First-principles data

We ran r2SCAN+rVV10 shifted to the HSE06 gap on Tl2MnTe2 in Ibam and found that its zero-frequency electronic refractive index is 3.26, its electronic part of the relative permittivity (εel) is 10.6, its real refractive index (589 nm) is 4.34, its optical anisotropy Δn in the long-wavelength limit is 0.102, its Δn(589 nm) is 0.623 and its energy at which direct absorption first reaches 1 per micrometre is 1.80 eV.
We ran r²SCAN on Sc3Sn in Pm-3m and found that its bulk modulus K is 70 GPa.
We ran r²SCAN on Fe2Sb3 in R-3c and found that its normalized volume derivative of the magnetic moment, (V/M)(dM/dV) is 1.28 and its hydrostatic bulk modulus is 68.9 GPa.
When ScAuIn2 in P4/mmm is calculated with r²SCAN, the In NQCC (absolute value) is 205 MHz and the highest pure quadrupole resonance frequency of indium is 33.5 MHz.